Crystal & Case & Functional & Remark & Si 2p XPS chemical shift from the mean binding energy inside the defect-free silicon [eV] & Initial-state (IS) core-level shift ΔEIS of Si 2p, with the mean binding energy inside the defect-free silicon taken as zero [eV] & Contribution of final-state effects to ΔEB(Si 2p), measured from the mean EB inside the Si without the defect [eV] \\
\hline
SiO2 on Si(111) & Si atom (bonded to 3 O at 1.61 to 1.66 Å and 1 Si at 2.55 Å; 1.4 Å from the defect's centre; 2.8 Å into the amorphous SiO2 from the interface) at an O vacancy (charge 0; 3.8 Å into the amorphous SiO2 from the interface) in a stack & PBEsol ΔSCF on HSE06 geometries & atoms' shifts narrowly missed their lab check; one small model of the interface; the frozen core made Si's shifts 12% too large in test molecules; includes this model's interface dipole & 2.89 & 1.42 & 1.47 \\